First-principles data

r²SCAN run on Mn substituting for Ru at the Σ3 (112)[11̄0] symmetric tilt grain boundary in CsCl-type RuAl, boundary loaded with 2.29 solute atoms per nm² finished: minimum Mn-Ru distance = 2.53 Å, minimum Mn-Al distance = 2.61 Å, Bader partial charge on the Mn solute = 0.30 e, Δδ_n (normal expansion, relative to clean GB) = 0.01 Å, magnetic moment of the Mn impurity = 3.45 Bohr magnetons